Simulation summary

crystal; symmetry; system; theory; remark; result
praseodymium gold germanide PrAuGe; P6_3mc; p-type transport; r2SCAN + SOC; The undoped crystal's own electrons and holes change the coefficient by 10 μV/K or more up to 10²¹ per cm³ at 300 K, up to 10²¹ at 600 K and up to 10²¹ at 900 K, and the second set's often at heavier doping and lower temperature too. Those values, of which some even have their sign reversed, hang on the overlap, and on giving electrons and holes the same relaxation time. r2SCAN can close a real gap. In the DFT code and without spin-orbit coupling, HSE06 gives these bands no gap; "S at carrier concentration 1e+18 cm⁻³ and T = 600 K -12 uV/K; S at carrier concentration 1e+19 cm⁻³ and T = 600 K -12 uV/K; S at carrier concentration 1e+20 cm⁻³ and T = 600 K -11 uV/K; S at carrier concentration 1e+21 cm⁻³ and T = 600 K 1 uV/K"
Cu2CdSnSeS3; Cm; n-type conduction; HSE06 + SOC; -; "S at carrier concentration 1e+18 cm⁻³ and T = 600 K -334 uV/K; S at carrier concentration 1e+19 cm⁻³ and T = 600 K -157 uV/K; S at carrier concentration 1e+20 cm⁻³ and T = 600 K -53 uV/K"
niobium rhodium indium antimonide Nb2Rh2InSb; I-42d; p-type transport; HSE06 + SOC; -; "S at carrier concentration 1e+18 cm⁻³ and T = 600 K 532 uV/K; S at carrier concentration 1e+19 cm⁻³ and T = 600 K 339 uV/K; S at carrier concentration 1e+20 cm⁻³ and T = 600 K 174 uV/K; S at carrier concentration 1e+21 cm⁻³ and T = 600 K 62 uV/K"
X2-Sc2SiO5; -; n-type conduction; r2SCAN + SOC; -; "S at carrier concentration 1e+18 cm⁻³ and T = 600 K -739 uV/K; S at carrier concentration 1e+19 cm⁻³ and T = 600 K -540 uV/K; S at carrier concentration 1e+20 cm⁻³ and T = 600 K -342 uV/K; S at carrier concentration 1e+21 cm⁻³ and T = 600 K -143 uV/K"
strontium copper arsenide SrCu4As2; R-3m; n-type conduction; HSE06 + SOC; -; "S at carrier concentration 1e+18 cm⁻³ and T = 600 K -18 uV/K; S at carrier concentration 1e+19 cm⁻³ and T = 600 K -18 uV/K; S at carrier concentration 1e+20 cm⁻³ and T = 600 K -18 uV/K; S at carrier concentration 1e+21 cm⁻³ and T = 600 K -20 uV/K"
Sr2ZnHfS5; Cmc21; holes; r2SCAN + SOC; -; "S at carrier concentration 1e+18 cm⁻³ and T = 600 K 640 uV/K; S at carrier concentration 1e+19 cm⁻³ and T = 600 K 443 uV/K; S at carrier concentration 1e+20 cm⁻³ and T = 600 K 252 uV/K; S at carrier concentration 1e+21 cm⁻³ and T = 600 K 92 uV/K"
lead zirconium titanium oxide Pb4Zr3TiO12; I4mm; n-type conduction; HSE06 + SOC; -; "S at carrier concentration 1e+18 cm⁻³ and T = 600 K -451 uV/K; S at carrier concentration 1e+19 cm⁻³ and T = 600 K -257 uV/K; S at carrier concentration 1e+20 cm⁻³ and T = 600 K -95 uV/K"
MgSb2F12; P-1; p-type transport; HSE06 + SOC; The holes are so heavy that they may hop rather than move in bands, which the calculation assumes; "S at carrier concentration 1e+18 cm⁻³ and T = 600 K 864 uV/K; S at carrier concentration 1e+19 cm⁻³ and T = 600 K 666 uV/K; S at carrier concentration 1e+20 cm⁻³ and T = 600 K 468 uV/K; S at carrier concentration 1e+21 cm⁻³ and T = 600 K 273 uV/K"
SrSi(AsO4)2; C2/m; n-type conduction; HSE06 + SOC; -; "S at carrier concentration 1e+18 cm⁻³ and T = 600 K -485 uV/K; S at carrier concentration 1e+19 cm⁻³ and T = 600 K -290 uV/K; S at carrier concentration 1e+20 cm⁻³ and T = 600 K -118 uV/K"
C2H6BiN9OS; P-1; p-type transport; HSE06 + SOC; -; "S at carrier concentration 1e+18 cm⁻³ and T = 600 K 710 uV/K; S at carrier concentration 1e+19 cm⁻³ and T = 600 K 512 uV/K; S at carrier concentration 1e+20 cm⁻³ and T = 600 K 313 uV/K; S at carrier concentration 1e+21 cm⁻³ and T = 600 K 116 uV/K"
CaBeB2O5; P2_1/c; p-type transport; r2SCAN + SOC; The holes are so heavy that they may hop rather than move in bands, which the calculation assumes; "S at carrier concentration 1e+18 cm⁻³ and T = 600 K 820 uV/K; S at carrier concentration 1e+19 cm⁻³ and T = 600 K 621 uV/K; S at carrier concentration 1e+20 cm⁻³ and T = 600 K 423 uV/K; S at carrier concentration 1e+21 cm⁻³ and T = 600 K 226 uV/K"
magnesium indium gallium telluride MgInGaTe4; I-4; n-type conduction; HSE06 + SOC; -; "S at carrier concentration 1e+18 cm⁻³ and T = 600 K -592 uV/K; S at carrier concentration 1e+19 cm⁻³ and T = 600 K -397 uV/K; S at carrier concentration 1e+20 cm⁻³ and T = 600 K -219 uV/K; S at carrier concentration 1e+21 cm⁻³ and T = 600 K -96 uV/K"
Mg6SnO8; Fm-3m; holes; r2SCAN + SOC; -; "S at carrier concentration 1e+18 cm⁻³ and T = 600 K 805 uV/K; S at carrier concentration 1e+19 cm⁻³ and T = 600 K 607 uV/K; S at carrier concentration 1e+20 cm⁻³ and T = 600 K 408 uV/K; S at carrier concentration 1e+21 cm⁻³ and T = 600 K 209 uV/K"
LiBa2B5O10; P2_1/m; n-type conduction; HSE06 + SOC; -; "S at carrier concentration 1e+18 cm⁻³ and T = 600 K -558 uV/K; S at carrier concentration 1e+19 cm⁻³ and T = 600 K -362 uV/K; S at carrier concentration 1e+20 cm⁻³ and T = 600 K -180 uV/K; S at carrier concentration 1e+21 cm⁻³ and T = 600 K -72 uV/K"
silver zirconium selenide Ag4ZrSe4; I-42m; n-type conduction; r2SCAN + SOC; -; "S at carrier concentration 1e+18 cm⁻³ and T = 600 K -451 uV/K; S at carrier concentration 1e+19 cm⁻³ and T = 600 K -258 uV/K; S at carrier concentration 1e+20 cm⁻³ and T = 600 K -98 uV/K"
beta-ZnC2O4; -; p-type transport; HSE06 + SOC; -; "S at carrier concentration 1e+18 cm⁻³ and T = 600 K 762 uV/K; S at carrier concentration 1e+19 cm⁻³ and T = 600 K 564 uV/K; S at carrier concentration 1e+20 cm⁻³ and T = 600 K 366 uV/K; S at carrier concentration 1e+21 cm⁻³ and T = 600 K 171 uV/K"
cesium gold fluoride CsAu2F7; C2/c; n-type conduction; HSE06 + SOC; -; "S at carrier concentration 1e+18 cm⁻³ and T = 600 K -772 uV/K; S at carrier concentration 1e+19 cm⁻³ and T = 600 K -574 uV/K; S at carrier concentration 1e+20 cm⁻³ and T = 600 K -375 uV/K; S at carrier concentration 1e+21 cm⁻³ and T = 600 K -172 uV/K"
BiInWO6; P-31c; electrons; r2SCAN + SOC; -; "S at carrier concentration 1e+18 cm⁻³ and T = 600 K -622 uV/K; S at carrier concentration 1e+19 cm⁻³ and T = 600 K -424 uV/K; S at carrier concentration 1e+20 cm⁻³ and T = 600 K -233 uV/K; S at carrier concentration 1e+21 cm⁻³ and T = 600 K -78 uV/K"
double perovskite Ba2ZnMoO6; -; p-type transport; r2SCAN + SOC; -; "S at carrier concentration 1e+18 cm⁻³ and T = 600 K 816 uV/K; S at carrier concentration 1e+19 cm⁻³ and T = 600 K 618 uV/K; S at carrier concentration 1e+20 cm⁻³ and T = 600 K 420 uV/K; S at carrier concentration 1e+21 cm⁻³ and T = 600 K 224 uV/K"
Cu2In2SiS6; Cc; electrons; r2SCAN + SOC; The undoped crystal's own electrons and holes change the coefficient by 10 μV/K or more up to 10¹⁸ per cm³ at 900 K, and the second set's often at heavier doping and lower temperature too. Those values hang on the gap, and on giving electrons and holes the same relaxation time. r2SCAN usually makes a gap too narrow. HSE06 gives these bands a gap of 1.69 eV; "S at carrier concentration 1e+18 cm⁻³ and T = 600 K -396 uV/K; S at carrier concentration 1e+19 cm⁻³ and T = 600 K -208 uV/K; S at carrier concentration 1e+20 cm⁻³ and T = 600 K -73 uV/K"
FeZrTe; F-43m; electrons; r2SCAN + SOC; The undoped crystal's own electrons and holes change the coefficient by 10 μV/K or more up to 10¹⁸ per cm³ at 900 K, and the second set's often at heavier doping and lower temperature too. Those values hang on the gap, and on giving electrons and holes the same relaxation time. r2SCAN usually makes a gap too narrow. HSE06 gives these bands a gap of 1.77 eV; "S at carrier concentration 1e+18 cm⁻³ and T = 600 K -833 uV/K; S at carrier concentration 1e+19 cm⁻³ and T = 600 K -635 uV/K; S at carrier concentration 1e+20 cm⁻³ and T = 600 K -437 uV/K; S at carrier concentration 1e+21 cm⁻³ and T = 600 K -245 uV/K"
sulvanite Cu3NbSe4; P-43m; p-type transport; HSE06 + SOC; -; "S at carrier concentration 1e+18 cm⁻³ and T = 600 K 642 uV/K; S at carrier concentration 1e+19 cm⁻³ and T = 600 K 445 uV/K; S at carrier concentration 1e+20 cm⁻³ and T = 600 K 256 uV/K; S at carrier concentration 1e+21 cm⁻³ and T = 600 K 106 uV/K"
indium tin sulfide In2SnS; I-42d; n-type conduction; HSE06 + SOC; -; "S at carrier concentration 1e+18 cm⁻³ and T = 600 K -156 uV/K; S at carrier concentration 1e+19 cm⁻³ and T = 600 K -77 uV/K"
ScIrGe; Pnma; holes; HSE06 + SOC; -; "S at carrier concentration 1e+18 cm⁻³ and T = 600 K 22 uV/K; S at carrier concentration 1e+19 cm⁻³ and T = 600 K 24 uV/K; S at carrier concentration 1e+20 cm⁻³ and T = 600 K 43 uV/K; S at carrier concentration 1e+21 cm⁻³ and T = 600 K 65 uV/K"
In2S3; Imm2; electrons; HSE06 + SOC; -; "S at carrier concentration 1e+18 cm⁻³ and T = 600 K -391 uV/K; S at carrier concentration 1e+19 cm⁻³ and T = 600 K -202 uV/K; S at carrier concentration 1e+20 cm⁻³ and T = 600 K -67 uV/K"
LaWBO6; P2_1; n-type conduction; HSE06 + SOC; -; "S at carrier concentration 1e+18 cm⁻³ and T = 600 K -747 uV/K; S at carrier concentration 1e+19 cm⁻³ and T = 600 K -549 uV/K; S at carrier concentration 1e+20 cm⁻³ and T = 600 K -350 uV/K; S at carrier concentration 1e+21 cm⁻³ and T = 600 K -154 uV/K"
CaZnSi3O8; P-1; n-type conduction; HSE06 + SOC; -; "S at carrier concentration 1e+18 cm⁻³ and T = 600 K -491 uV/K; S at carrier concentration 1e+19 cm⁻³ and T = 600 K -296 uV/K; S at carrier concentration 1e+20 cm⁻³ and T = 600 K -122 uV/K"
FeSi-type RuSi; -; p-type transport; r2SCAN + SOC; The undoped crystal's own electrons and holes change the coefficient by 10 μV/K or more up to 10¹⁹ per cm³ at 300 K, up to 10²¹ at 600 K and up to 10²¹ at 900 K, and the second set's often at heavier doping and lower temperature too. Those values, of which some even have their sign reversed, hang on the gap, and on giving electrons and holes the same relaxation time. HSE06 gives these bands a gap of 0.64 eV; "S at carrier concentration 1e+18 cm⁻³ and T = 600 K -67 uV/K; S at carrier concentration 1e+19 cm⁻³ and T = 600 K -59 uV/K; S at carrier concentration 1e+20 cm⁻³ and T = 600 K 25 uV/K; S at carrier concentration 1e+21 cm⁻³ and T = 600 K 183 uV/K"
Ruddlesden–Popper Cs2SnI2Cl2; -; n-type conduction; r2SCAN + SOC; -; "S at carrier concentration 1e+18 cm⁻³ and T = 600 K -504 uV/K; S at carrier concentration 1e+19 cm⁻³ and T = 600 K -307 uV/K; S at carrier concentration 1e+20 cm⁻³ and T = 600 K -128 uV/K; S at carrier concentration 1e+21 cm⁻³ and T = 600 K -57 uV/K"
KTbGeS4; P2_1; p-type transport; r2SCAN + SOC; -; "S at carrier concentration 1e+18 cm⁻³ and T = 600 K 655 uV/K; S at carrier concentration 1e+19 cm⁻³ and T = 600 K 457 uV/K; S at carrier concentration 1e+20 cm⁻³ and T = 600 K 262 uV/K; S at carrier concentration 1e+21 cm⁻³ and T = 600 K 96 uV/K"
strontium palladium oxide Sr4PdO6; R-3c; n-type conduction; HSE06 + SOC; -; "S at carrier concentration 1e+18 cm⁻³ and T = 600 K -799 uV/K; S at carrier concentration 1e+19 cm⁻³ and T = 600 K -600 uV/K; S at carrier concentration 1e+20 cm⁻³ and T = 600 K -402 uV/K; S at carrier concentration 1e+21 cm⁻³ and T = 600 K -205 uV/K"
CsK(ClO4)2; R-3m; electrons; r2SCAN + SOC; -; "S at carrier concentration 1e+18 cm⁻³ and T = 600 K -511 uV/K; S at carrier concentration 1e+19 cm⁻³ and T = 600 K -315 uV/K; S at carrier concentration 1e+20 cm⁻³ and T = 600 K -137 uV/K"